First-principles data

Within PBEsol, V₁₂Al₃Sn in Fm-3 (remark: doubtful: the cell and its end members may not have kept one structure) is found to have an energy of mixing from V3Sn and V3Al in the Pm-3n structure of -3.154 meV/atom.
Within PBEsol, Rb₂CaZn₂Se₂S₂ in Cm is found to have a static dielectric constant of 10.2.